DFT results

| Compound | Space group | Method | Result |
|---|---|---|---|
| cubic ReDyBa2O6 | Fm-3m | r2SCAN meta-GGA | average Bader volume of Ba 22.6 Å³; average Bader volume of Dy 12.8 Å³; average Bader volume of Re 10.0 Å³; average Bader volume of O 13.2 Å³ |
| tetragonal Zn5NiSc | P4/mmm | r2SCAN meta-GGA | average Bader volume of Sc 11.0 Å³; average Bader volume of Ni 14.5 Å³; average Bader volume of Zn 16.6 Å³ |